Simulation summary

compound; symmetry; case; functional; remark; result
GaBi2Te; P4/mmm; (211) surface; r²SCAN+rVV10; perhaps lowered by a distortion; surface energy 0.31 J/m2
GaTaO4; No. 30; Ti_Ga defect; the study of a defect (r²SCAN, against HSE06's band edges); -; mid-gap defect formation energy in the most favourable chemical-potential limit -0.91 eV
Mn3CoSi4; No. 146; C_i defect; r2SCAN; -; "binding energy of an extra carbon atom to the host lattice -3.01 eV; volume occupied by a single inserted C atom 0.8 Å³; net cell magnetic moment change ΔM for one added C atom -4.61 μ_B"
stannite-type Cu2ZnGeTe4; -; -; HSE06; -; "calculated minimum direct energy gap 0.52 eV; calculated band gap with SOC 0.17 eV"
Pb2SiSe4; No. 14; -; HSE06; -; calculated band gap 2.20 eV
Pr3ScCo8Sb8; No. 123; -; r2SCAN; "4f moments left out; the magnetic order is undecided"; total magnetic moment per atom 0.00 μB/atom
Ba8Ni7SnF32; P1; -; r²SCANh; -; band gap calculated with the r2SCANh hybrid functional 4.28 eV
Sr6La2Al5Ta3O24; R-3m; -; HSE06; -; "calculated band gap with SOC 5.02 eV; ρ 6.69 g/cm³; signed distance to the hull of all other phases (positive above) 22 meV/atom"
changchengite (BiIrS); -; neutral v_Ir defect, iridium chemical potential at its upper limit; r2SCAN; -; formation energy E_f 2.16 eV
AgBi; No. 51; -; r²SCAN+rVV10; -; formation energy from the elements 0.10 eV/atom
LuPt2Si; Pnma; (301) surface; PBEsol; -; vacuum work function 4.36 eV
Zr3Ni5; No. 63; -; r2SCAN; -; "ρ 7.98 g/cm³; signed distance to the hull of all other phases (positive above) 33 meV/atom; atomization energy per atom 5.46 eV/atom; density of states at the Fermi level 0.68 per eV per atom"
LiNbO3-type MnSnO3; -; -; r²SCAN+U+rVV10; -; "calculated minimum direct energy gap 1.31 eV; calculated band gap with SOC 1.20 eV"
Zr3GeN2; No. 194; -; r2SCAN; -; volume per atom 14.5 Å³ per atom
CaGa2S4; Cccm; -; the study of doping limits (r²SCAN, against HSE06's band edges); -; "n-type Fermi-level limit below EC 1.02 eV; p-type pinning energy relative to the VBM 0.58 eV"
La2IrGe2(20-1) surface; No. 12; -; r2SCAN; -; surface energy 0.70 J/m2